DFT results

Sr2PbSnO in P4/mmm, No. 123 was studied in SevenNet-l3i5 (machine-learned potential), where its isotropic shear modulus μ (Hill approximation) equals 17.98 GPa, its Hill Young's modulus E_H equals 47.33 GPa, its highest Gamma-point phonon wavenumber of the calculated cell equals 241.1 cm-1, its Poisson's ratio from the Hill-averaged bulk and shear moduli equals 0.317, its aggregate compressional wave velocity V_P equals 3.250 km s⁻¹ and its v_t (polycrystal) equals 1.684 km s⁻¹.